Q: What does r²SCAN give for the (100) face of AuTlS (Cmcm)?
A: The specific surface energy is 0.15 J/m².

Task: estimate the r²SCAN result for PdFeCa₂H₆ (Fm-3m) (temperature: 600, doping: 21).
Answer: Fermi surface complexity factor at an electron concentration of 10²¹ cm⁻³ and 600 K 3.1, n-type power factor anisotropy at 600 K (best-axis peak over worst-axis value at the same doping) 1.0, complexity factor Nv*K* for p-type doping of 10²¹ carriers/cm³ at 600 K 12.8 and p-type power factor anisotropy at 600 K (best-axis peak over worst-axis value at the same doping) 1.0

Task: estimate the r²SCAN result for MoTaCN (Pmm2).
Answer: magnetization M 0.00 Bohr magnetons per atom

Q: What does r²SCAN give for Fe₇Te₆ (Cmm2)?
A: The density ρ is 6.20 g/cm³, the ΔE vs. competing phases is 21 meV per atom, the E_coh is 3.66 eV/atom and the density of states at the Fermi level is 0.34 per eV per atom.

Task: estimate the anisotropic Eliashberg theory in r²SCAN result for Al₃LiB₈ (P6/mmm) (spin-orbit: if heavy).
Answer: anisotropic Eliashberg Tc (r2SCAN, with any spin-orbit correction) 0.3 K

Q: What does an optimally tuned hybrid (PBE-based) give for AlCd₂CuTe₄ (I-4)?
A: The optimally tuned αSR is 34.7 % and the spread of the Wannier function used for tuning is 3.43 Å².

Task: estimate the r²SCAN result for Cu2ZnSiTeS3 (Cm).
Answer: E_f -0.52 eV/atom

Task: estimate the r²SCAN+U result for Nb₃Ti₃Fe₂Ba₇NaO₂₄ (R3m).
Answer: shear modulus 85 GPa and modulus of elasticity 212 GPa

Task: estimate the r²SCAN result for CuBO₂ (I-4m2).
Answer: bulk modulus B0 222 GPa

Task: estimate the r²SCAN result for HfTi3Ir4SnSb3 (P-43m).
Answer: shear modulus 55 GPa and modulus of elasticity 149 GPa

Q: What does Boltzmann equation in PET-MAD, on a structure that the potential relaxed and DFT didn't give for Ga₄In₂Au₃Ag₃O₁₂ (P-62m) (temperature: 300, grain: 50)?
A: The relative weight of the Wigner coherence term in κ_lat at 300 K (BTE with an ML interatomic potential) is 3.73 %, the Γ_4ph/Γ_total of heat-carrying modes (300 K, BTE, ML potential) is 13.3 %, the MFP below which phonons contribute 50% of κ_lat at 300 K (ML potential, BTE) is 66.5 nm, the lattice thermal conductivity κa at 300 K (Boltzmann transport, ML potential) is 10.77 W/(m K), the MLIP-BTE κl ∥ b at 300 K is 10.77 W/(m K) and the lattice thermal conductivity κL in the c direction at 300 K from the phonon BTE with a machine learning interatomic potential is 10.94 W/(m K).

Q: What does r²SCAN give for the (210) face of ZnSb₂ (P2₁/c)?
A: The specific surface energy is 0.39 J/m².